Compound & Space group & Case & Method & Result \\
\hline
RhSbTe4 & P2/m, monoclinic & - & r2SCAN+rVV10 & mean Bader basin volume V_Bader of Rh 18.2 Å³; mean Bader basin volume V_Bader of Sb 24.7 Å³; mean Bader basin volume V_Bader of Te 30.2 Å³ \\
In3RhSc3Si2 & P-62m, hexagonal & - & r²SCAN & N_3d(EF) of Sc in states/(eV·Sc atom) 0.58; N_4d(EF) of Rh in states/(eV·Rh atom) 0.22; N_5s(EF) of In in states/(eV·In atom) 0.012; N_5p(EF) of In in states/(eV·In atom) 0.14; N_3p(EF) of Si in states/(eV·Si atom) 0.067 \\
Na2Cu2P2O7F2 & C2/c, monoclinic & - & r²SCAN & shear modulus of elasticity 30.1 GPa; modulus of elasticity in tension 77.1 GPa; Poisson's ratio (μ) 0.28; ρ 3.68 g/cm3; K 56.9 GPa; universal anisotropy factor AU 1.6 \\
ZnBa3P3 & Cmce, orthorhombic & - & r2SCAN+rVV10 & net spin moment 0.1 μB/atom \\
InSbCl6 & P3, trigonal & - & r2SCAN+rVV10 & magnitude of the Sb quadrupole coupling constant 21.6 MHz; highest-frequency Sb NQR line 6.49 MHz \\
C13H10N4S & C2/c, monoclinic & - & r2SCAN+rVV10 & elastic tensor component C46 2.5 GPa \\
CuLa2CsTeS3 & Cmcm, orthorhombic & - & r2SCAN+rVV10 & energy above the convex hull 12 meV/atom; energy of cohesion 4.99 eV/atom; ρ 4.93 g/cm3; formation enthalpy with spin-orbit coupling -1.850 eV/atom \\
Pd6Cu2In & C2/m & - & r²SCAN & mean imaginary dielectric constant ε₂ due to interband transitions at wavelengths of 800 to 2500 nm 54 \\
RuBr3 & P6_3/mcm, hexagonal & - & r2SCAN+rVV10 & saturation magnetic polarisation Js 0.032 T; spin polarisation at the Fermi level -48 % \\
Am2AtBr3 & P6_3mc, hexagonal & - & r2SCAN+rVV10 & energy above the convex hull 74 meV/atom; ρ 6.97 g/cm3; formation enthalpy with spin-orbit coupling -1.737 eV/atom \\
Ca2CuZn3 & Fmmm & - & r²SCAN & ρλ figure of merit along the worst transport axis 13.6 ×10⁻¹⁶ Ω m² \\
Al2Fe2YB & P4/mmm, tetragonal & - & r²SCAN & mean Fe spin magnetic moment including the spin polarization it induces 1.68 μ_B \\
NbPS6 & I41/acd & - & r2SCAN+rVV10 & average volume per atom 26 Å³/atom \\
Ta5LaK2O15 & P4/mbm, tetragonal & - & r²SCAN & ab-plane effective electron mass 2.5 m0; effective electron mass in the c direction 0.42 m0 \\
quadruple perovskite Mn7PrO12 & C2/m, monoclinic & - & r2SCAN+U & N_5d(EF) of Pr in states/(eV·Pr atom) 0.014; N_3d(EF) of Mn in states/(eV·Mn atom) 0.20; N_2p(EF) of O in states/(eV·O atom) 0.096 \\
Au2CoLa4 & C2/m, monoclinic & - & r²SCAN & E_f -0.5 eV/atom \\
Cu2ZnSiTe2Se2 & Fmm2 & - & r2SCAN shifted to the HSE06 gap & calculated offset of the absorption onset above the band gap 0.35 eV; direct absorption onset at α = 10 μm⁻¹ 2.31 eV; optical absorption coefficient for vertical transitions at a wavelength of 589 nm 7.8 per μm; ideal solar cell efficiency for a 0.5 μm thick absorber with direct absorption only 23.0 % \\
orthorhombic ZrPbO3 & - & - & r²SCAN & number of 6s electrons per lead atom in filled states 1.8; Pb 6s-band center vs. VBM (occupied states) -5.57 eV; number of 6p electrons per lead atom in filled states 0.9; Pb 6p-band center vs. VBM (occupied states) -3.02 eV; number of 4d electrons per zirconium atom in filled states 1.8; Zr 4d-band center vs. VBM (occupied states) -3.38 eV \\
CoPO4 & C222_1, orthorhombic & - & r2SCAN+U & mean Bader basin volume V_Bader of Co 9.9 Å³; mean Bader basin volume V_Bader of P 2.8 Å³; mean Bader basin volume V_Bader of O 18.2 Å³ \\
MgNiCrO9P2 & Pnma, orthorhombic & - & r2SCAN+U & net spin moment 0.0 μB/atom \\
MnPt6In & P4/mmm & - & r²SCAN & magnitude of the In quadrupole coupling constant 19.7 MHz; highest-frequency In NQR line 3.28 MHz \\
Ga2CaSe4 & Fddd, orthorhombic & - & r²SCAN & mean Bader basin volume V_Bader of Ca 15.0 Å³; mean Bader basin volume V_Bader of Ga 14.0 Å³; mean Bader basin volume V_Bader of Se 33.4 Å³ \\
PdMg2Sr2 & C2/c, monoclinic & - & r²SCAN & CIELAB lightness 84; color coordinate a* 0.00; CIELAB yellow-blue coordinate b* 10; CIELAB chroma C* 10 \\
C7H6BNO3 & P2_1/c, monoclinic & - & r2SCAN+rVV10 & shortest C–C bond length 1.39 Å \\
CdK2Rb2Sb2 & R-3m, rhombohedral & - & r2SCAN + spin-orbit coupling & spin-orbit-induced spin splitting in the valence band 0.00 meV; VB spin-splitting coefficient α 0.00 eV Å; conduction-band spin splitting 0.00 meV; conduction-band spin-splitting coefficient α 0.00 eV Å \\
Ga2FeTa6 & P-62m, hexagonal & - & r²SCAN & interband contribution to ε2 at 3 eV 16; interband contribution to ε2 at 5 eV 13 \\
Y8As3Se4 & C2/m, monoclinic & - & r2SCAN+rVV10 & calculated band gap Eg 0.0 eV \\
Mg3Ba4 & I4/mmm, tetragonal & - & r²SCAN & N_5d(EF) of Ba in states/(eV·Ba atom) 1.00 \\
Sn2Au9Sr & R-3m, rhombohedral & 119Sn nuclear gamma resonance (NGR) spectrum & r²SCAN & Sn isomer shift relative to CaSnO3 or SnO2 2.98 mm/s; Sn quadrupole splitting 0.10 mm/s; tin electric field gradient (Vzz) -1.15 ×10²¹ V/m²; EFG asymmetry parameter η at the Sn site 0.28 \\
PaLi5S5 & C2/m, monoclinic & - & r²SCAN & electron effective mass me* along the b direction 3.7 m0; electron effective mass at 4° from [10−1] 16 m0; electron effective mass at 25° from [101] 26 m0 \\
C8H13ClN4O3 & C2, monoclinic & - & r2SCAN+rVV10 & hole effective mass at 10° from the c axis 19 m0; hole effective mass at 10° from the a* axis 26 m0 \\
CaRe3(OH)3S4·3H2O & P-3, trigonal & - & r2SCAN+rVV10 & elastic tensor component C15 9.8 GPa \\